B1 YN | r²SCANh | formation energy -1.97 eV per atom; vs experiment: formation enthalpy = -71.5 kcal/mol, or -1.55 eV/atom (fcc, 298 K)
alpha-Sn (Fd-3m, no. 227) | LAK (remark: the same as without the splitting, since it has no polar mode) | highest phonon at Γ with LO-TO splitting 176 cm⁻¹; vs experiment: zone-centre LO phonon = 197 cm⁻¹ (α-Sn, diamond structure, degenerate with TO)